DFT-r2SCAN predicts that Hg1 Na1 P1 S4 (space group I-4, #82) has a harmonic mean of the directional hole effective masses of 1.581 m_e.
HSEsol predicts that B1 O4 Ta1 (space group F-43m, #216) (remark: doubtful) has a harmonic mean of the directional hole effective masses of 1.802 m_e.
DFT-PBEsol gives the calcium lanthanum selenide CaLa2Se4 (space group Fd-3m, #227) (remark: doubtful) a harmonic mean of the directional hole effective masses of 0.925 m_e.
DFT-r2SCAN predicts that KRbLaAsSe4 (space group P2/m) (remark: doubtful) has a harmonic mean of the directional hole effective masses of 0.838 m_e.